Simulation summary

When Yb2CdS4 thiospinel is calculated with r2SCANh, the spin moment per Yb atom is 0.93 μB.